First-principles data

Crystal & Space group & Case & Functional & Band gap calculated with the PBEsol functional [eV] \\
\hline
monoclinic Ga$_{2}$Ge$_{3}$O$_{9}$ & Cm, #8 & compare: mixture & PBEsol & 1.65 \\